DFT results

Crystal & Case & Theory & Remark & Result \\
\hline
LaNiO3(001)/Pca2_1-ZrO2(001)/LaNiO3(001) heterostructure in short circuit with LaO electrode termination at both interfaces & t = 8 cation planes, cubic perovskite LaNiO3 electrode adopting the film lattice, abrupt interfaces, monodomain, P counted from cubic fluorite & PBEsol on r²SCAN+rVV10 geometries & not checked against measurements; the electrode is strained by up to 5.7%; an electrode reconstructed & through-thickness electric field in the film (positive along P, negative against it) -1.9 MV/cm \\
short-circuited Cr(110)/Pca2_1-Hf0.5Zr0.5O2(001)/Cr(110) heterostructure & monodomain ferroelectric 8 cation layers thick, bcc Cr strained to be commensurate with it, ordered cation sublattice, sharp interfaces, zero of polarization at cubic fluorite & LDA on r²SCAN+rVV10 geometries & not checked against measurements; the electrode is strained by up to 5.4% & through-thickness electric field in the film (positive along P, negative against it) 1.6 MV/cm \\
zero-bias junction of w-Zn0.67Mg0.33O(0001) with Al-terminated RhAl(001) on both sides & 8 cation layers, ordered alloy with the minority cation in zigzag chains, CsCl-structure RhAl electrodes strained to the film's in-plane lattice, single domain & PBEsol on r²SCAN+rVV10 geometries & not checked against measurements; the electrode is strained by up to 5.8%; an interface reacted; a band edge is near the Fermi level in r2SCAN+rVV10, so carriers may spill into the film & through-thickness electric field in the film (positive along P, negative against it) 2.9 MV/cm \\
short-circuited Ru(0001)/wurtzite Al0.86B0.14N(0001)/Ru(0001) capacitor & 8 cation layers thick, ordered alloy with zigzag minority-cation chains, hcp Ru strained to match the film, single domain & PBEsol on r²SCAN+rVV10 geometries & not checked against measurements; an interface reacted & through-thickness electric field in the film (positive along P, negative against it) 3.7 MV/cm \\
a shorted capacitor of polar (Pca21) Hf0.5Zr0.5O2 (001) between Si-ended CoSi2(001) electrodes & 8 cation planes thick, ordered alloy, fluorite-type CoSi2 strained to fit the film, abrupt single-domain model, polarization counted from cubic fluorite, with 1 O added for each outermost cation at its top interface, polarized toward the top interface & PBEsol on r²SCAN+rVV10 geometries & not checked against measurements; the electrode is strained by up to 5.1%; an electrode reconstructed & through-thickness electric field in the film (positive along P, negative against it) -1.5 MV/cm \\
a shorted capacitor of polar (Pca21) HfO2 (001) between Si-ended WSi2(001) electrodes & 8 cation planes thick, tetragonal WSi2 strained to fit the film, abrupt single-domain model, polarization counted from cubic fluorite & LDA on r²SCAN+rVV10 geometries & not checked against measurements & through-thickness electric field in the film (positive along P, negative against it) 5.2 MV/cm \\
a shorted capacitor of polar (Pca21) ZrO2 (001) between Ni-ended NiSi2(001) electrodes & 8 cation planes thick, fluorite-type NiSi2 strained to fit the film, abrupt single-domain model, polarization counted from cubic fluorite & PBEsol in Quantum ESPRESSO on r²SCAN+rVV10 geometries & not checked against measurements; the electrode is strained by up to 5.8% & through-thickness electric field in the film (positive along P, negative against it) 3.4 MV/cm \\
short-circuited Mo(110)/Pca2_1-Hf0.5Zr0.5O2(001)/Mo(110) heterostructure & 8 cation planes thick, ordered alloy, bcc Mo strained to fit the film, abrupt single-domain model, polarization counted from cubic fluorite, with 1/2 O removed and 1/2 N added for each outermost cation at its top interface, polarized away from the top interface & RPBE on r²SCAN+rVV10 geometries & not checked against measurements & through-thickness electric field in the film (positive along P, negative against it) 0.5 MV/cm \\
short-circuited Al(111)/Pca2_1-HfO2(001)/Al(111) heterostructure & 8-cation-layer monodomain film, abrupt interfaces, face-centered cubic aluminum strained to match, cubic fluorite as the polarization reference & r²SCAN+rVV10 & not checked against measurements; the electrode is strained by up to 7.3% & through-thickness electric field in the film (positive along P, negative against it) 1.1 MV/cm \\
short-circuited metal/insulator/metal stack of monoclinic P21/c HfO2(001) with Ta-terminated TaN(111) contacts on both sides & 8 cation planes thick, clamped to the polar phase's lattice, twofold axis a along the polar phase's long axis, rock-salt TaN strained to fit the film, abrupt single-domain model & TASK on r²SCAN+rVV10 geometries & not checked against measurements & out-of-plane electric field strength in the film 0.0 MV/cm \\
Mo(111)/wz-Al0.86B0.14N(0001)/Mo(111) heterostructure under short-circuit conditions & single-domain ordered alloy film of 8 cation planes, less abundant cation in zigzag chains, atomically sharp contacts to bcc molybdenum strained to the film & RPBE on r²SCAN+rVV10 geometries & not checked against measurements & through-thickness electric field in the film (positive along P, negative against it) -4.2 MV/cm \\
short-circuited Au(001)/PbTiO3(001)/Au(001) capacitor with a tetragonal P4mm film & N = 16 cation planes, terminations TiO2 (bottom) and PbO (top), Au electrodes, fcc, in-plane lattice set by the film, sharp interfaces, single domain, P toward the top interface & r²SCAN+rVV10 & not checked against measurements; the electrode is strained by up to 5.7% & through-thickness electric field in the film (positive along P, negative against it) -2.6 MV/cm \\
short-circuited Ru(0001)/wurtzite AlN(0001)/Ru(0001) capacitor & 8 cation planes thick, hcp Ru strained to fit the film, abrupt single-domain model, with 2/3 N added for each outermost cation at its top interface, polarized toward the top interface & TASK on r²SCAN+rVV10 geometries & not checked against measurements & through-thickness electric field in the film (positive along P, negative against it) -0.7 MV/cm \\
short-circuited W(110)/Pca2_1-Hf0.5Zr0.5O2(001)/W(110) heterostructure & thickness 8 cation planes, ordered alloy, bcc W electrodes strained onto the film, abrupt single-domain, P with respect to cubic fluorite, top interface with its first electrode layer replaced by Mo, P directed away from the top & RPBE on r²SCAN+rVV10 geometries & not checked against measurements & through-thickness electric field in the film (positive along P, negative against it) 2.2 MV/cm \\
a shorted capacitor of tetragonal (P4mm) KNbO3 (001) between TiN(001) electrodes & 17 cation planes thick, ending in KO, rock-salt TiN strained to fit the film, started as one domain, polarity named as it started & LDA on r²SCAN+rVV10 geometries & not checked against measurements; the electrode is strained by up to 6.0%; the film split into two opposed domains, so its polarization and field are only means; carriers spilled into the film in r2SCAN+rVV10, so barriers and fields reflect a pinned band edge, not the interface; rough, as the potential in the film isn't linear & through-thickness electric field in the film (positive along P, negative against it) 0.0 MV/cm \\
short-circuited Hf(0001)/wurtzite Al0.75Y0.25N(0001)/Hf(0001) capacitor & 8 cation layers thick, ordered alloy with zigzag minority-cation chains, hcp Hf strained to match the film, single domain & RPBE on r²SCAN+rVV10 geometries & not checked against measurements; the electrode is strained by up to 5.0%; an interface reacted; a band edge may be pinned at the Fermi level & through-thickness electric field in the film (positive along P, negative against it) 2.9 MV/cm \\
short-circuited Cr(001)/PbZr0.5Ti0.5O3(001)/Cr(001) capacitor with a tetragonal P4mm film & 17 cation planes thick, ending in PbO, ordered alloy, bcc Cr strained to fit the film, abrupt single-domain model & r²SCAN+rVV10 & not checked against measurements; sensitive to spin; a band edge is near the Fermi level in r2SCAN+rVV10, so carriers may spill into the film & through-thickness electric field in the film (positive along P, negative against it) 0.6 MV/cm \\
a shorted capacitor of polar (Pca21) Hf0.5Zr0.5O2 (001) between TaN(110) electrodes & 8 cation planes thick, ordered alloy, rock-salt TaN strained to fit the film, abrupt single-domain model, polarization counted from cubic fluorite & TASK on r²SCAN+rVV10 geometries & not checked against measurements & through-thickness electric field in the film (positive along P, negative against it) -4.8 MV/cm \\